{"formula": "ordered Ge0.875Si0.125", "sg": "#25", "case": "-3% isotropic strain within the (100) plane", "xc": "GFN1-xTB (tight binding)", "strain energy Es [meV/atom]": 16.73, "mean biaxial stress (tension positive) [GPa]": -3.636}
{"formula": "Sr2AsH", "sg": "#123", "case": "-1% isotropic strain within the (001) plane", "xc": "PBE", "strain energy Es [meV/atom]": 1.838, "mean biaxial stress (tension positive) [GPa]": -1.079}